Computed values

When AsCaCu in P4/nmm is calculated with SCAN, the DOS near E_F (about ±0.2 eV) is 0.056 states/eV per atom. When CdHfF6 in P4/mmm (P4/mmm order with 67% unlike pairs) is calculated with HSE, the median ħω of optical transitions is 14.36 eV. When In6IrO12 in R-3 (ε_[0001] = +0.5%, uniaxial) is calculated with r²SCAN, the unit-cell edge length a is 9.495 Å, the lattice constant c is 9.020 Å, the ρ is 7.591 g/cm³, the mean NN distance is 2.030 Å, the shortest bond length from In to its first coordination sphere is 2.077 Å and the maximum first-shell In–neighbour separation r_max is 2.276 Å. When CoCuRh4Ru2 in C222 is calculated with HSE (remark: doubtful), the heat of formation is 0.05 eV/atom.